Computed values

clean (111) surface of iridium, surface Ir atom (bonded to 9 Ir, and to C of the adsorbate; 0.2 Å above the adsorbate-free surface's top heavy atom; one of 2 alike) beside the adsorbed product of the step W(CO)5* → W(CO)4* + CO* (earlier: W(CO)6 dissociates at its bond to CO), coverage 0.98 per nm² by r2SCAN+rVV10 (remark: the product may have lower forms) => smallest bond length d(Ir–Ir) 2.72 Å, maximum bond distance r_max(Ir–Ir) 2.86 Å, bond length between surface Ir and adsorbate C 1.83 Å